First-principles data

Formula; System; Theory; E(S = 1/2) − E(S = 3/2) [kJ/mol]
gaseous Cr(C7H9O2)3 (C7H9O2 has SMILES CC(=O)C1=C([O-])CCC1); from the crystal with space group P21/c, 4 formula units per primitive cell, hypothetical packing copied from the Al analogue; r²SCAN on geometries relaxed in each spin; 108